DFT results

* Al3Sc (Pm-3m), interstitial B: r2SCAN + defect scattering theory (remark: not checked against measurements) residual resistivity per atomic percent in the dilute limit 9.26 μΩ cm per at.%